Q: What does r²SCAN+rVV10 give for Au₂ThF₈ (space group P-1, triclinic)?
A: The magnetization M is 0.00 μB per atom.

Task: estimate the r2SCAN result for Sc₂O (space group P-3m1, trigonal).
Answer: magnetization M 0.00 μB per atom

Task: estimate the Boltzmann equation in r²SCAN result for NaZnAs (space group P4/nmm, tetragonal).
Answer: coherence fraction κC/(κP + κC) at 300 K from r2SCAN BTE calculations 6.36 %, lattice thermal conductivity anisotropy κ_max/κ_min at 300 K (dispersion-corrected r2SCAN) 1.82, lattice thermal conductivity along the least conductive direction at 300 K (dispersion-corrected r2SCAN) 1.70 W/m·K, mean relative phonon linewidth at 300 K (dispersion-corrected r2SCAN) 2.72 % and mean phonon thermal conductivity κph at 300 K from r2SCAN (van der Waals interactions included for layered and chain compounds) 2.63 W/m·K

Task: estimate the r2SCAN result for the distrontium germanide (110) surface (space group Fm-3m, cubic).
Answer: γ_surf 0.59 J/m^2

Task: estimate the isotropic Eliashberg theory in r²SCAN result for Sr₂AlSi₃ (space group Imm2, orthorhombic).
Answer: Tc (isotropic Migdal–Eliashberg) 1.3 K

Q: What does HSE06 give for Zn₂Sn₂As₃N (space group C2, monoclinic)?
A: The calculated bandgap is 0.27 eV.

Task: estimate the r2SCAN result for the (011) surface of HfZrC (space group Imma).
Answer: γ_surf 2.39 J/m^2

Task: estimate the r²SCAN+U result for Ruddlesden–Popper Ca₃Mn₂O₇ (space group Cmc2₁, orthorhombic).
Answer: maximum magnetic moment on an individual atom 2.52 μB, magnetization 0.00 T and energy of the lowest non-ferromagnetic order relative to the ferromagnetic state -25 meV per magnetic atom

Task: estimate the PBEsol result for ScCrMn (space group Amm2, orthorhombic).
Answer: magnetization M 0.00 μB per atom

Task: estimate the HSE06 result for Ca₂GdRuO₆ (space group P2₁/c, monoclinic).
Answer: calculated smallest direct band-gap energy Eg,dir 2.63 eV

Task: estimate the HSE06 result for CuHg₂BSe₄ (space group I-4, tetragonal) (temperature: 300).
Answer: c-axis κl at T = 300 K obtained by solving the BTE at the HSE06 level 0.79 W/m·K

Task: estimate the r²SCAN+U result for FeVMoO₇ (space group P-1, triclinic).
Answer: ΔHf -2.00 eV/atom

Q: What does r²SCAN+U give for Y₂VO₅ (space group C2/c, monoclinic) (remark: without LO-TO splitting)?
A: The highest phonon wavenumber at q = 0 (without LO–TO splitting) is 813 cm^-1.

Task: estimate the Boltzmann equation in the hybrid HSE06+D3 result for bismuth diselenide (space group C2/m, monoclinic) (temperature: 300) (remark: relaxed again to a volume 9% smaller than its try's).
Answer: orientationally averaged κph at T = 300 K from the BTE with HSE06 force constants 1.08 W/m·K, HSE06 Boltzmann-transport lattice thermal conductivity κl along the poorest-conducting direction at 300 K 0.617 W/m·K, κph anisotropy ratio (max/min, 300 K, HSE06-BTE) 2.59, HSE06 mean relative line width of the phonon modes at 300 K from the Peierls-Boltzmann equation 3.55 % and relative coherence contribution to the lattice thermal conductivity at 300 K (BTE, HSE06) 12.94 %

Task: estimate the r2SCAN result for the Nb₂Ni₃Ga (10-10) surface (space group P6₃/mmc, hexagonal).
Answer: WF 4.66 eV

Q: What does r2SCAN give for melilite-type Ba₂ZnGe₂O₇ (gap: HSE06, wavelength: 589, thickness: 500)?
A: The calculated EP at the smallest direct gap is 2.77 eV.

Task: estimate the r2SCAN result for Na2HgGeTe4 (space group I-4).
Answer: average volume per atom 36.3 A^3/atom

Task: estimate the r2SCAN result for FeGeSi30 (space group P1).
Answer: calculated density 2.51 g/cm^3, energy relative to competing phases 107 meV/atom and crystal binding energy relative to isolated atoms 4.56 eV/atom

Task: estimate the r²SCAN+rVV10, from the optical spectrum result for Pd7Se2 (space group P21/c).
Answer: free-carrier plasma energy 2.47 eV

Task: estimate the r²SCAN+rVV10 result for the Cu₂CdSiTe₂S₂ (113) surface (space group Fmm2, orthorhombic).
Answer: γ_surf 0.50 J/m^2

Q: What does r2SCAN give for BaSn2 (space group P63/mmc)?
A: The magnetization M is 0.00 μB per atom.

Q: What does AMSET without the carriers' screening of phonons (r²SCAN's bands fitted to HSE06's, without spin-orbit coupling) give for Ba₃Mo₂O₉ (space group R-3c, rhombohedral) (temperature: 900, bands: hse06, carriers: electrons, doping: 19)?
A: The S (AMSET, ne = 10¹⁹ cm⁻³, T = 900 K) is -599 uV/K, the AMSET-calculated power factor (PF) at 900 K, maximised over electron concentration is 0.6 μW/(cm K²), the (S²σ)_max along the best-performing axis (n-type, T = 900 K, AMSET) is 0.7 μW/(cm K²), the ratio of the maximum n-type power factor along the best axis to the worst-axis power factor at the same carrier concentration (AMSET, 900 K) is 1.6 and the peak n-type ZT at 900 K with an assumed lattice thermal conductivity is 0.05.

Task: estimate the rev-vdW-DF2 result for tetradymite-type Bi₂Te₂Se.
Answer: magnetization M 0.00 μB per atom

Task: estimate the Boltzmann equation in r²SCAN+U result for LaMoO₃ (space group Pnma, orthorhombic) (temperature: 300) (remark: without scattering by spins).
Answer: mean phonon thermal conductivity κph at 300 K calculated using r2SCAN with a Hubbard U correction 5.20 W/m·K, lowest directional κL at 300 K (r2SCAN+U, phonon BTE) 4.98 W/m·K and ratio of maximum to minimum directional lattice thermal conductivity at 300 K from the Boltzmann transport equation with r2SCAN+U 1.09